First-principles data

| Formula | System | Functional | Remark | Δ<sub>r</sub>E relative to the infinitely separated molecule and glass, negative if exoergic [eV] |
|---|---|---|---|---|
| bond-switch-generated a-SiO<sub>2</sub> of normal density | reaction Si-O + H2O → Si-OH + H-O of one molecule with one Si-O bond, at a typical Si–O–Si linkage of 156°, breaking bond 1.6 Å, target Si bonded to 4 O, leaving O to 2 Si | r2SCAN+rVV10 | this method missed its lab check on reaction energies; the glass is a bond-switching model | 0.36 |